Simulation summary

Formula	Symmetry	Case	Functional	Remark	Result
ordered Ba$_{0.25}$Sr$_{0.5}$Ca$_{0.25}$Se	No. 10	neutral Se vacancy (next to 2 Ba, 1 Ca and 3 Sr), 32-atom host supercell	r2SCAN	-	net spin moment of the cell 0.000 μB; largest spin moment on one atom 0.055 μB
K2 P1 Rb1	No. 225	S substituting for P, 1-in-8 replacement	HSE06	doubtful	net spin moment of the cell 1 μB
ordered As$_{2}$S$_{1.5}$Te$_{1.5}$	-	Bi substituting for Te (6-fold site) in a sheet, 1-in-6 replacement	r²SCAN+D3(BJ)	doubtful	net spin moment of the cell 0.333 μB; largest spin moment on one atom 0.123 μB
Ba1 Mn1 O6 Pt1	No. 149	neutral Pt-on-Mn antisite defect, 54-atom host supercell	PBEsol	doubtful: the moment doesn't fit the electron count, so bands are partly filled on this k-mesh	net spin moment of the cell 3.43 μB; largest spin moment on one atom 1.699 μB